At the r2SCAN level, Ti₂CrCo (110) [No. 123] (film thickness 8.4 Å) shows a nearest-neighbor distance averaged over all atoms of 2.516 Å, a slab thickness between the outermost nuclei of 6.477 Å and a minimum atomic pair distance r_min of 2.431 Å. At the PBEsol level, a (100) film of Pd7Ni5 (about 11 Å thick, with Co for the outermost Ni) shows a nearest-neighbor distance averaged over all atoms of 2.524 Å, a geometric thickness (center to center of the outermost atoms) of 9.293 Å and a distance from a substituted site to the nearest host atom in the film of 2.402 Å. According to r2SCAN, Ta₂NbW₃Mo₆ (001) [No. 71] (film thickness 6.7 Å) has a nearest-neighbor distance averaged over all atoms of 2.698 Å, a slab thickness between the outermost nuclei of 4.469 Å and a minimum atomic pair distance r_min of 2.662 Å. At the PBEsol level, a (100) film of FeCo4Ge (about 15 Å thick (on the ordered crystal's own axes), with Pt for the outermost Co) shows a nearest-neighbor distance averaged over all atoms of 2.454 Å, a geometric thickness (center to center of the outermost atoms) of 13.97 Å and a distance from a substituted site to the nearest host atom in the film of 2.532 Å. According to PBEsol, Ag₃ZnAl₆ (101̄0) [No. 164] (film thickness 7.6 Å) has a nearest-neighbor distance averaged over all atoms of 2.624 Å, a slab thickness between the outermost nuclei of 6.624 Å and a minimum atomic pair distance r_min of 2.595 Å. At the r2SCAN level, La₃RhIn₃Sn₂ (101̄0) [No. 189] (film thickness 13.3 Å) shows a nearest-neighbor distance averaged over all atoms of 2.951 Å, a slab thickness between the outermost nuclei of 11.59 Å and a minimum atomic pair distance r_min of 2.813 Å. At the r2SCAN level, AuAl (100) [No. 62] (film thickness 9.3 Å) shows a nearest-neighbor distance averaged over all atoms of 2.539 Å, a slab thickness between the outermost nuclei of 7.893 Å and a minimum atomic pair distance r_min of 2.504 Å. According to r2SCAN, the (010) surface of CsThS2F [P21/m] (10.4 Å film) has a nearest-neighbor distance averaged over all atoms of 2.527 Å, a slab thickness between the outermost nuclei of 11.03 Å and a minimum atomic pair distance r_min of 2.151 Å. At the PBEsol level, Sr₂Ag (001) [No. 12] (film thickness 22.5 Å) shows a nearest-neighbor distance averaged over all atoms of 3.106 Å, a slab thickness between the outermost nuclei of 21.22 Å and a minimum atomic pair distance r_min of 2.832 Å. At the r2SCAN level, the (10-10) surface of Hf6GaP2 [P-62m] (18.5 Å film) shows a nearest-neighbor distance averaged over all atoms of 2.700 Å, a slab thickness between the outermost nuclei of 17.01 Å and a minimum atomic pair distance r_min of 2.618 Å. At the r2SCAN level, Ti₄Nb₃ (110) [No. 139] (film thickness 11.5 Å) shows a nearest-neighbor distance averaged over all atoms of 2.714 Å, a slab thickness between the outermost nuclei of 9.348 Å and a minimum atomic pair distance r_min of 2.689 Å. According to r2SCAN, the (001) surface of Sc2RhGeSi [C2/m] (8.4 Å film) has a nearest-neighbor distance averaged over all atoms of 2.571 Å, a slab thickness between the outermost nuclei of 6.557 Å and a minimum atomic pair distance r_min of 2.338 Å. At the PBEsol level, MgAu₈Ga₂ (110) [No. 12] (film thickness 7.7 Å) shows a nearest-neighbor distance averaged over all atoms of 2.592 Å, a slab thickness between the outermost nuclei of 6.957 Å and a minimum atomic pair distance r_min of 2.519 Å. At the r2SCAN level, Y₆CSe₃S₂ (010) [No. 12] (film thickness 11.6 Å) shows a nearest-neighbor distance averaged over all atoms of 2.627 Å, a slab thickness between the outermost nuclei of 10.09 Å and a minimum atomic pair distance r_min of 2.389 Å. According to r2SCAN, the (10-10) surface of La6IrCo [R-3] (5.9 Å film) has a nearest-neighbor distance averaged over all atoms of 2.724 Å, a slab thickness between the outermost nuclei of 3.879 Å and a minimum atomic pair distance r_min of 2.545 Å. According to r2SCAN, ordered Sn₀.₅Si₀.₅O₂ (010) [No. 65] (film thickness 12.9 Å) has a nearest-neighbor distance averaged over all atoms of 1.844 Å, a slab thickness between the outermost nuclei of 12.10 Å and a minimum atomic pair distance r_min of 1.740 Å. At the HSE06 level, Ca₄MgTe₅ (112̄0) [No. 166] (film thickness 4.4 Å) shows a nearest-neighbor distance averaged over all atoms of 2.929 Å, a slab thickness between the outermost nuclei of 2.632 Å and a minimum atomic pair distance r_min of 2.741 Å. At the HSE06 level, In₂AlSb₃ (010) [No. 44] (film thickness 13.5 Å) shows a nearest-neighbor distance averaged over all atoms of 2.729 Å, a slab thickness between the outermost nuclei of 11.73 Å and a minimum atomic pair distance r_min of 2.676 Å. According to PBEsol, a (110)-oriented film of Zr₃Se (~8 Å thick, outermost Zr replaced by Ti) has a nearest-neighbor distance averaged over all atoms of 2.717 Å, a geometric thickness (center to center of the outermost atoms) of 5.621 Å and a distance from a substituted site to the nearest host atom in the film of 2.642 Å. At the r2SCAN level, the (11-20) surface of Zr6Ti12O [R-3m] (9.0 Å film) shows a nearest-neighbor distance averaged over all atoms of 2.542 Å, a slab thickness between the outermost nuclei of 7.700 Å and a minimum atomic pair distance r_min of 2.015 Å. At the HSE06 level, the (11-20) surface of BeCdHgS3 [P3m1] (7.8 Å film) shows a nearest-neighbor distance averaged over all atoms of 2.273 Å, a slab thickness between the outermost nuclei of 6.628 Å and a minimum atomic pair distance r_min of 2.029 Å. According to r²SCAN+rVV10, a 2D form of VMn₃Te₈ [No. 166] (layer number N = 1) has a nearest-neighbor distance averaged over all atoms of 2.697 Å, a geometric thickness (center to center of the outermost atoms) of 3.199 Å and a lattice constant a of 7.553 Å. At the r2SCAN level, PdAu (100) [No. 51] (film thickness 4.7 Å) shows a nearest-neighbor distance averaged over all atoms of 2.810 Å, a slab thickness between the outermost nuclei of 2.435 Å and a minimum atomic pair distance r_min of 2.810 Å. At the r2SCAN level, the (001) surface of Hf2Au8Zn [Immm] (12.7 Å film) shows a nearest-neighbor distance averaged over all atoms of 2.702 Å, a slab thickness between the outermost nuclei of 10.84 Å and a minimum atomic pair distance r_min of 2.616 Å. At the HSE06 level, ordered In₀.₂Al₀.₈P (100) [No. 82] (film thickness 4.4 Å) shows a nearest-neighbor distance averaged over all atoms of 2.298 Å, a slab thickness between the outermost nuclei of 3.772 Å and a minimum atomic pair distance r_min of 2.228 Å. According to r2SCAN, TiAu₂Zn₂ (110) [No. 63] (film thickness 8.2 Å) has a nearest-neighbor distance averaged over all atoms of 2.610 Å, a slab thickness between the outermost nuclei of 7.024 Å and a minimum atomic pair distance r_min of 2.554 Å. According to HSE06, ordered Mg₀.₂Zn₀.₈S₀.₈Te₀.₂ (112̄0) [No. 160] (film thickness 5.9 Å) has a nearest-neighbor distance averaged over all atoms of 2.331 Å, a slab thickness between the outermost nuclei of 4.849 Å and a minimum atomic pair distance r_min of 2.251 Å. At the r2SCAN level, Y₃NiAl₃Ge₂ (101̄0) [No. 189] (film thickness 11.9 Å) shows a nearest-neighbor distance averaged over all atoms of 2.690 Å, a slab thickness between the outermost nuclei of 10.74 Å and a minimum atomic pair distance r_min of 2.554 Å. At the r2SCAN level, HfZr₂NbN₄ (112̄0) [No. 160] (film thickness 6.4 Å) shows a nearest-neighbor distance averaged over all atoms of 2.118 Å, a slab thickness between the outermost nuclei of 4.951 Å and a minimum atomic pair distance r_min of 2.055 Å. At the PBEsol level, the (110) surface of Fe2Co5Ni2Si [P4/mmm] (5.2 Å film) shows a nearest-neighbor distance averaged over all atoms of 2.361 Å, a slab thickness between the outermost nuclei of 4.167 Å and a minimum atomic pair distance r_min of 2.242 Å. According to r2SCAN, the (11-20) surface of FrZnBi [P-6m2] (9.4 Å film) has a nearest-neighbor distance averaged over all atoms of 3.021 Å, a slab thickness between the outermost nuclei of 7.751 Å and a minimum atomic pair distance r_min of 2.570 Å. At the r2SCAN level, Ti₂Te (001) [No. 12] (film thickness 9.4 Å) shows a nearest-neighbor distance averaged over all atoms of 2.755 Å, a slab thickness between the outermost nuclei of 6.990 Å and a minimum atomic pair distance r_min of 2.723 Å.